Computed values

[r2SCAN meta-GGA] monoclinic Fe3Al2Ge (space group C2/m), transition: Néel: energy cost of spin disorder = 97 meV per spin, retention of local moment size upon spin disordering = 90 %, P(spin-disordered) − P(spin-ordered) = -2.0 GPa